DFT-HSE06 predicts that Na3Cr2PuS6 (C2/m) has a calculated direct band gap of 1.85 eV.

r2SCAN+rVV10 shifted to the HSE06 gap gives ordered K2AgAs0.5P0.5 (Amm2) a long-wavelength index of refraction of 2.55, an optical dielectric constant of 6.50, an optical constant n at 589 nm of 3.14, a long-wavelength birefringence of 0.438, a Δn(589 nm) of 0.938 and a direct-transition absorption onset at α = 1 × 10⁴ cm⁻¹ of 2.21 eV.

DFT-r2SCAN gives SrNiGa intermetallic (C2/m) an unscreened free-electron (Drude) plasma energy of 3.78 eV, a minimum unscreened ħω_p over polarizations of 2.62 eV, a lowest volume plasmon energy E_p of 11.80 eV, a plasmonic FOM (−Re ε/Im ε) at 633 nm of 0.30, an α_s (opaque sample) of 39 % and a T_vis of a 10 nm film of 34 %.

r2SCAN+rVV10 gives Rb2TcI4Cl2 (C2/m) a principal EFG component V_zz at the Cl site of 14.2 ×10²¹ V/m², a Cl quadrupolar asymmetry parameter η_Q of 0.03, a modulus of the chlorine nuclear quadrupole coupling e²Qq/h of 28.0 MHz and a highest pure quadrupole resonance frequency of chlorine of 14.0 MHz.

DFT-r2SCAN gives Sr3Pt8Ag intermetallic (R3m) a ΔE_f of -0.76 eV atom⁻¹.

DFT-r2SCAN gives strontium rhodium platinum boride (Sr2Rh4PtB4) (Fmmm) a principal EFG component V_zz at the Sr site of -9.11 ×10²¹ V/m², a Sr quadrupolar asymmetry parameter η_Q of 0.85, a modulus of the strontium nuclear quadrupole coupling e²Qq/h of 67.2 MHz, a highest pure quadrupole resonance frequency of strontium of 10.5 MHz, a principal EFG component V_zz at the B site of 0.61 ×10²¹ V/m² and a B quadrupolar asymmetry parameter η_Q of 0.56.

DFT-r2SCAN predicts that Hf2TiGa intermetallic (P4/mmm) has a compression modulus of 107 GPa.

DFT-r2SCAN gives neptunium silicide (NpSi) (Cmcm) a magnetization M of 0.00 μB per atom.

r2SCAN+rVV10 gives Ba2InTiS5 (Cmc21) a largest local spin moment inside an integration sphere of 0.79 μ_B, an average spin splitting in the highest 1 eV of occupied states of 0.001 eV, an avg. spin splitting (CBM to CBM + 1 eV) of 0.006 eV and an E(best non-AM order) − E(best AM order) of 0.0 meV per magnetic atom.

DFT-r2SCAN gives Rh2IrGa4 (Cmmm) a single-crystal elastic constant C11 of 300 GPa, a single-crystal elastic constant C12 of 139 GPa, a single-crystal elastic constant C13 of 130 GPa, a single-crystal elastic constant C22 of 312 GPa, a single-crystal elastic constant C23 of 110 GPa and a single-crystal elastic constant C33 of 292 GPa.

DFT-r2SCAN gives CHf4N (Imma) a Hf 5d partial density of states at the Fermi level per eV per Hf atom of 0.83, a C 2p partial density of states at the Fermi level per eV per C atom of 0.056 and a N 2p partial density of states at the Fermi level per eV per N atom of 0.053.

r2SCAN+rVV10 predicts that lithium strontium chloride (Li2Sr5Cl12) (C2/m) has a mean atomic volume of 26.9 Å3/atom.

DFT-r2SCAN gives cobalt monogermanide (CoGe) (P6_3/mmc) an unscreened free-electron (Drude) plasma energy of 5.77 eV, a minimum unscreened ħω_p over polarizations of 4.47 eV, a lowest volume plasmon energy E_p of 19.11 eV, a plasmonic FOM (−Re ε/Im ε) at 633 nm of 0.28, an α_s (opaque sample) of 42 % and a T_vis of a 10 nm film of 40 %.

DFT-r2SCAN gives zirconium niobium indium carbide (Zr2Nb4In3C3) (C2/c) a 4d orbital population per Zr atom (occupied states) of 3.0, a mean energy of the filled zirconium 4d states measured from the Fermi level of -2.86 eV, a 4d orbital population per Nb atom (occupied states) of 4.1, a mean energy of the filled niobium 4d states measured from the Fermi level of -3.03 eV, a 5s orbital population per In atom (occupied states) of 1.1 and a mean energy of the filled indium 5s states measured from the Fermi level of -5.86 eV.

DFT-r2SCAN predicts that tantalum vanadium germanide (TaVGe4) (C2/m) has a Ta 5d partial density of states at the Fermi level per eV per Ta atom of 0.52, a V 3d partial density of states at the Fermi level per eV per V atom of 0.88, a Ge 4s partial density of states at the Fermi level per eV per Ge atom of 0.018 and a Ge 4p partial density of states at the Fermi level per eV per Ge atom of 0.11.

r2SCAN+rVV10 predicts that HIPbSe (P6_3mc) has an ab-plane hole mass of 1.0 m_0 and an effective hole mass along the crystallographic c axis of 1.2 m_0.